At the hybrid DFT (HSE06) level, PdAuAgIn (I-4m2) shows a DOS near E$_F$ (about ±0.2 eV) of 0.301 states/eV per atom and a mean Fermi speed of 12.02 10⁵ m/s.